DFT results

Formula & Symmetry & Case & Method & Remark & Minimum stable defect charge q [e] \\
\hline
alpha-Al2O3 & R-3c & Ge on Al's site next to Zn on Al's site & HSE & some electrons of Ge_Al–Zn_Al(-4) may be the host's own; Ge_Al–Zn_Al(-4) may not be converged; shallow levels aren't counted & -4 \\